With r2SCAN+rVV10, we obtain for LaAgTe2 (P21/c) a 4d-projected electron count per Ag site in the occupied bands of 9.9, a barycentre of the filled part of the Ag 4d band referenced to the valence band edge E_v of -3.79 eV, a 5d-projected electron count per La site in the occupied bands of 1.9, a 4f-projected electron count per La site in the occupied bands of 0.2, a barycentre of the filled part of the La 4f band referenced to the valence band edge E_v of -1.09 eV and a 5s-projected electron count per Te site in the occupied bands of 1.7.

Calculations on ordered Cd₀.₅Zn₀.₅Se₂C₂N₂ (I-4) with r2SCAN meta-GGA yield a 2p-projected electron count per N site in the occupied bands of 3.8, a barycentre of the filled part of the N 2p band referenced to the valence band edge E_v of -4.10 eV, a 4p-projected electron count per Se site in the occupied bands of 4.3 and a barycentre of the filled part of the Se 4p band referenced to the valence band edge E_v of -1.70 eV.